With DFT-PBE, we obtain for MgZn$_3$Te$_4$ (space group #121) a hole eff. mass (directional harmonic avg.) of 0.218 m0.
With DFT-PBEsol, we obtain for ScGaN$_2$ (space group #156) a hole eff. mass (directional harmonic avg.) of 0.697 m0.
With DFT (LDA), we obtain for zinc-blende beryllium sulfide (uniaxial strain ∥ [111]: +1.6%) a hole eff. mass (directional harmonic avg.) of 0.454 m0, an E$_{strain}$ of 2.149 meV per atom and a uniaxial stress (tension positive) of 3.143 GPa.
Measurements on GaP (F-43m) find a hole mass of 0.5 m_e (mean value). Calculations on 3C-gallium phosphide with r²SCAN+D3(BJ) yield a hole eff. mass (directional harmonic avg.) of 0.227 m0.